Computed values

With GAM, we obtain for zinc on the indium site in orthorhombic Ca$_5$Cu$_2$In (Fmmm) (1 in 4) a density of electronic states g(E) within roughly 0.4 eV on either side of the Fermi level of 0.720 states/eV per atom. With DFT (PBEsol), we obtain for Sc substituting for La in Mg2LaPd2 (I4/mmm) (1 in 5) a density of electronic states g(E) within roughly 0.4 eV on either side of the Fermi level of 0.530 states/eV per atom.